* VCrNi8 in P4/m: DFT-PBEsol elastic constant C44 159.4 GPa, Poisson's ratio (Hill average) 0.306, longitudinal speed of sound in a polycrystal 6.591 km/s, transverse speed of sound in a polycrystal 3.484 km/s, elastic Debye temperature 528.7 K
* rhombohedral Rb$_{4}$PbP$_{2}$ in R-3m: MACE-MPA-0 (machine-learned potential) elastic constant C44 6.32 GPa, Poisson's ratio (Hill average) 0.301, longitudinal speed of sound in a polycrystal 2.322 km/s, transverse speed of sound in a polycrystal 1.239 km/s, elastic Debye temperature 116.0 K
* cubic NaLiTe in F-43m: DFT-PBEsol elastic constant C44 9.43 GPa, Poisson's ratio (Hill average) 0.303, longitudinal speed of sound in a polycrystal 3.414 km/s, transverse speed of sound in a polycrystal 1.815 km/s, elastic Debye temperature 200.2 K
* tetragonal TiPd$_{3}$Zn$_{2}$ in P4/mmm: MACE-MPA-0 (machine-learned potential) elastic constant C44 71.61 GPa, Poisson's ratio (Hill average) 0.331, longitudinal speed of sound in a polycrystal 4.708 km/s, transverse speed of sound in a polycrystal 2.367 km/s, elastic Debye temperature 320.4 K
* tetragonal KCd$_{4}$Sb$_{3}$ in P4/mmm: DFT (LDA) elastic constant C44 0.57 GPa, Poisson's ratio (Hill average) 0.439, longitudinal speed of sound in a polycrystal 2.501 km/s, transverse speed of sound in a polycrystal 0.826 km/s, elastic Debye temperature 91.85 K
* Sc2ZrN3 in P-3m1: PET-OMat-S (machine-learned potential) elastic constant C44 154.1 GPa, Poisson's ratio (Hill average) 0.201, longitudinal speed of sound in a polycrystal 8.871 km/s, transverse speed of sound in a polycrystal 5.425 km/s, elastic Debye temperature 785.2 K
* trigonal TiSn$_{3}$SSe$_{7}$ in P3m1: rVV10 elastic constant C44 8.95 GPa, Poisson's ratio (Hill average) 0.281
* tetragonal LaPtAu$_{2}$ in I4/mmm: DFT-HSE06 elastic constant C44 25.92 GPa
* W2TiSiC4 in P3m1: PET-MAD-S 1.6 (machine-learned potential) elastic constant C44 64.17 GPa, Poisson's ratio (Hill average) 0.343, longitudinal speed of sound in a polycrystal 5.984 km/s, transverse speed of sound in a polycrystal 2.929 km/s, elastic Debye temperature 425.7 K
* tetragonal cadmium diphosphide in I4$_{1}$22: DFT-PBEsol elastic constant C44 42.21 GPa, highest zone-centre vibration of the computed cell 445.2 cm⁻¹, Poisson's ratio (Hill average) 0.281
* rhombohedral Hg$_{3}$S$_{2}$Te in R3m: DFT-PBEsol elastic constant C44 10.83 GPa, Poisson's ratio (Hill average) 0.380, longitudinal speed of sound in a polycrystal 2.975 km/s, transverse speed of sound in a polycrystal 1.308 km/s, elastic Debye temperature 144.4 K
* MgMoRu2 in P4/mmm: PET-OMat-S (machine-learned potential) elastic constant C44 89.06 GPa, Poisson's ratio (Hill average) 0.271, longitudinal speed of sound in a polycrystal 5.673 km/s, transverse speed of sound in a polycrystal 3.180 km/s, elastic Debye temperature 426.8 K
* hexagonal ScRh$_{3}$B$_{2}$ in P6/mmm: PET-OMAD-S (machine-learned potential) elastic constant C44 109.5 GPa, Poisson's ratio (Hill average) 0.312, longitudinal speed of sound in a polycrystal 6.478 km/s, transverse speed of sound in a polycrystal 3.388 km/s, elastic Debye temperature 488.3 K
* rhombohedral Y$_{2}$Sc$_{2}$AlN$_{5}$ in R3m: DFT-PBEsol elastic constant C44 129.0 GPa, Poisson's ratio (Hill average) 0.238, longitudinal speed of sound in a polycrystal 8.404 km/s, transverse speed of sound in a polycrystal 4.931 km/s, elastic Debye temperature 714.2 K
* tetragonal MgAg$_{2}$SiTe$_{4}$ in I-4: PET-MAD-S 1.6 (machine-learned potential) elastic constant C44 19.45 GPa, Poisson's ratio (Hill average) 0.350, longitudinal speed of sound in a polycrystal 3.466 km/s, transverse speed of sound in a polycrystal 1.666 km/s, elastic Debye temperature 177.1 K
* rhombohedral Nb$_{2}$Zr$_{2}$C$_{3}$ in R3m: PET-OMAD-S (machine-learned potential) elastic constant C44 46.95 GPa, Poisson's ratio (Hill average) 0.313, longitudinal speed of sound in a polycrystal 6.360 km/s, transverse speed of sound in a polycrystal 3.318 km/s, elastic Debye temperature 466.4 K